Computed values

Rb3BS3 (space group P21/c) | r2SCAN+rVV10 shifted to the HSE06 gap | refractive index at long wavelengths: 1.85 | electronic permittivity: 3.43 | refractive index at 589 nm: 1.91 | birefringence at long wavelengths: 0.086 | birefringence at 589 nm: 0.103 | Abbe number: 21
FeCrF5 (space group P-1) | r2SCAN+U shifted to the HSE06 gap | refractive index at long wavelengths: 1.57 | electronic permittivity: 2.46 | refractive index at 589 nm: 1.59 | birefringence at long wavelengths: 0.034 | birefringence at 589 nm: 0.038 | Abbe number: 41
BiCuO2 (space group C2/m) | r2SCAN shifted to the HSE06 gap | refractive index at long wavelengths: 2.33 | electronic permittivity: 5.44 | refractive index at 589 nm: 2.49 | birefringence at long wavelengths: 0.136 | birefringence at 589 nm: 0.167 | onset of direct absorption at 1 per μm: 2.65 eV
C12H6N18ORb2 (space group C2/c) | r2SCAN+rVV10 shifted to the HSE06 gap | refractive index at long wavelengths: 1.78 | electronic permittivity: 3.16 | refractive index at 589 nm: 1.83 | birefringence at long wavelengths: 0.453 | birefringence at 589 nm: 0.497 | Abbe number: 20
KRa2Ni2F9 (space group R3m) | r2SCAN+U shifted to the HSE06 gap | refractive index at long wavelengths: 1.57 | electronic permittivity: 2.47 | refractive index at 589 nm: 1.58 | birefringence at long wavelengths: 0.004 | birefringence at 589 nm: 0.005 | Abbe number: 81
ZnSe (space group R3m) | r2SCAN shifted to the HSE06 gap | refractive index at long wavelengths: 2.45 | electronic permittivity: 6.01 | refractive index at 589 nm: 2.61 | birefringence at long wavelengths: 0.014 | birefringence at 589 nm: 0.013 | onset of direct absorption at 1 per μm: 2.50 eV; vs expt.: ZnSe (F-43m): refractive index = 2.42 (infrared); ZnSe (phase not stated): electronic permittivity = 5.9 (optical dielectric constant)
Fr2VCl5 (space group P4/mmm) | r2SCAN+U+rVV10 shifted to the HSE06 gap | refractive index at long wavelengths: 1.71 | electronic permittivity: 2.94 | refractive index at 589 nm: 1.75 | birefringence at long wavelengths: 0.050 | birefringence at 589 nm: 0.063 | Abbe number: 28
osarsite (OsAsS) (space group P21/c) | r2SCAN shifted to the HSE06 gap | refractive index at long wavelengths: 3.74 | electronic permittivity: 14.0 | refractive index at 589 nm: 4.51 | birefringence at long wavelengths: 0.134 | birefringence at 589 nm: 0.709 | onset of direct absorption at 1 per μm: 2.16 eV
C10H10Cl6OZr (space group P-1) | r2SCAN+rVV10 shifted to the HSE06 gap | refractive index at long wavelengths: 1.81 | electronic permittivity: 3.28 | refractive index at 589 nm: 1.87 | birefringence at long wavelengths: 0.187 | birefringence at 589 nm: 0.239 | Abbe number: 17
Ca4EuO(BO3)3 (space group Cm) | r2SCAN shifted to the HSE06 gap | refractive index at long wavelengths: 1.67 | electronic permittivity: 2.79 | refractive index at 589 nm: 1.69 | birefringence at long wavelengths: 0.019 | birefringence at 589 nm: 0.020 | Abbe number: 48
TiPN3 (space group P-1) | r2SCAN shifted to the HSE06 gap | refractive index at long wavelengths: 2.82 | electronic permittivity: 7.96 | refractive index at 589 nm: 3.16 | birefringence at long wavelengths: 0.370 | birefringence at 589 nm: 0.608 | onset of direct absorption at 1 per μm: 2.32 eV
LaCu(SO4)2 (space group P-3m1) | r2SCAN shifted to the HSE06 gap | refractive index at long wavelengths: 1.67 | electronic permittivity: 2.80 | refractive index at 589 nm: 1.69 | birefringence at long wavelengths: 0.031 | birefringence at 589 nm: 0.036 | Abbe number: 51
C12H8N2O4Pd (space group P21/c) | r2SCAN+rVV10 shifted to the HSE06 gap | refractive index at long wavelengths: 1.89 | electronic permittivity: 3.56 | refractive index at 589 nm: 1.95 | birefringence at long wavelengths: 0.463 | birefringence at 589 nm: 0.509 | Abbe number: 20
Ba2BiNpO6 (space group C2/m) | r2SCAN shifted to the HSE06 gap | refractive index at long wavelengths: 2.16 | electronic permittivity: 4.67 | refractive index at 589 nm: 2.23 | birefringence at long wavelengths: 0.030 | birefringence at 589 nm: 0.035 | Abbe number: 20
Sr3Th2PuN6 (space group C2/m) | r2SCAN shifted to the HSE06 gap | refractive index at long wavelengths: 2.67 | electronic permittivity: 7.11 | refractive index at 589 nm: 2.82 | birefringence at long wavelengths: 0.285 | birefringence at 589 nm: 0.398 | onset of direct absorption at 1 per μm: 1.44 eV
Ba2Ag2ZnO2Se2 (space group Cmce) | r2SCAN shifted to the HSE06 gap | refractive index at long wavelengths: 2.45 | electronic permittivity: 6.02 | refractive index at 589 nm: 2.70 | birefringence at long wavelengths: 0.097 | birefringence at 589 nm: 0.053 | onset of direct absorption at 1 per μm: 2.07 eV
LiCuGa2Se4 (space group I-42m) | r2SCAN shifted to the HSE06 gap | refractive index at long wavelengths: 2.58 | electronic permittivity: 6.63 | refractive index at 589 nm: 2.86 | birefringence at long wavelengths: 0.090 | birefringence at 589 nm: 0.270 | onset of direct absorption at 1 per μm: 1.65 eV
Cs5AgF6 (space group C2/m) | r2SCAN shifted to the HSE06 gap | refractive index at long wavelengths: 1.55 | electronic permittivity: 2.39 | refractive index at 589 nm: 1.56 | birefringence at long wavelengths: 0.002 | birefringence at 589 nm: 0.002 | Abbe number: 65
Li2Ag2HgF6 (space group C2/m) | r2SCAN shifted to the HSE06 gap | refractive index at long wavelengths: 1.71 | electronic permittivity: 2.91 | refractive index at 589 nm: 1.75 | birefringence at long wavelengths: 0.068 | birefringence at 589 nm: 0.088 | onset of direct absorption at 1 per μm: 3.21 eV
Eu(OH)Cl (space group P63mc) | r2SCAN shifted to the HSE06 gap | refractive index at long wavelengths: 1.80 | electronic permittivity: 3.23 | refractive index at 589 nm: 1.87 | birefringence at long wavelengths: 0.035 | birefringence at 589 nm: 0.054 | onset of direct absorption at 1 per μm: 3.19 eV
AcZnPuO6 (space group P312) | r2SCAN shifted to the HSE06 gap | refractive index at long wavelengths: 2.21 | electronic permittivity: 4.87 | refractive index at 589 nm: 2.36 | birefringence at long wavelengths: 0.063 | birefringence at 589 nm: 0.095 | Abbe number: 7.9
NaP7 (space group I41/acd) | r2SCAN shifted to the HSE06 gap | refractive index at long wavelengths: 2.69 | electronic permittivity: 7.22 | refractive index at 589 nm: 2.98 | birefringence at long wavelengths: 0.308 | birefringence at 589 nm: 0.473 | onset of direct absorption at 1 per μm: 2.58 eV
C10H8Br2N2Zn (space group C2/c) | r2SCAN+rVV10 shifted to the HSE06 gap | refractive index at long wavelengths: 1.83 | electronic permittivity: 3.34 | refractive index at 589 nm: 1.89 | birefringence at long wavelengths: 0.359 | birefringence at 589 nm: 0.433 | Abbe number: 17
U3O6S2 (space group Amm2) | r2SCAN+U shifted to the HSE06 gap | refractive index at long wavelengths: 2.82 | electronic permittivity: 7.94 | refractive index at 589 nm: 3.52 | birefringence at long wavelengths: 0.655 | birefringence at 589 nm: 1.319 | onset of direct absorption at 1 per μm: 1.51 eV
GdTiO3 (space group Pnma) | r2SCAN+U shifted to the HSE06 gap | refractive index at long wavelengths: 2.29 | electronic permittivity: 5.25 | refractive index at 589 nm: 2.58 | birefringence at long wavelengths: 0.090 | birefringence at 589 nm: 0.278 | onset of direct absorption at 1 per μm: 2.31 eV
ScPaTi2O8 (space group I-4) | r2SCAN shifted to the HSE06 gap | refractive index at long wavelengths: 2.25 | electronic permittivity: 5.08 | refractive index at 589 nm: 2.32 | birefringence at long wavelengths: 0.095 | birefringence at 589 nm: 0.104 | Abbe number: 26
SbP2O7 (space group P21/c) | r2SCAN shifted to the HSE06 gap | refractive index at long wavelengths: 1.70 | electronic permittivity: 2.90 | refractive index at 589 nm: 1.73 | birefringence at long wavelengths: 0.021 | birefringence at 589 nm: 0.024 | Abbe number: 44
RuP3O9 (space group P21/c) | r2SCAN shifted to the HSE06 gap | refractive index at long wavelengths: 1.62 | electronic permittivity: 2.61 | refractive index at 589 nm: 1.66 | birefringence at long wavelengths: 0.057 | birefringence at 589 nm: 0.072 | onset of direct absorption at 1 per μm: 2.51 eV
Cs2K2B10O17 (space group C2/c) | r2SCAN shifted to the HSE06 gap | refractive index at long wavelengths: 1.54 | electronic permittivity: 2.38 | refractive index at 589 nm: 1.55 | birefringence at long wavelengths: 0.054 | birefringence at 589 nm: 0.056 | Abbe number: 79
Cs2IrTe3O12 (space group C2/m) | r2SCAN shifted to the HSE06 gap | refractive index at long wavelengths: 2.18 | electronic permittivity: 4.75 | refractive index at 589 nm: 2.09 | birefringence at long wavelengths: 0.235 | birefringence at 589 nm: 0.276 | onset of direct absorption at 1 per μm: 1.55 eV
Cs3NiCl5 (space group P-1) | r2SCAN+U+rVV10 shifted to the HSE06 gap | refractive index at long wavelengths: 1.66 | electronic permittivity: 2.74 | refractive index at 589 nm: 1.68 | birefringence at long wavelengths: 0.024 | birefringence at 589 nm: 0.028 | Abbe number: 42
K2GaAlF6 (space group R-3) | r2SCAN shifted to the HSE06 gap | refractive index at long wavelengths: 1.54 | electronic permittivity: 2.36 | refractive index at 589 nm: 1.56 | birefringence at long wavelengths: 0.006 | birefringence at 589 nm: 0.010 | Abbe number: 36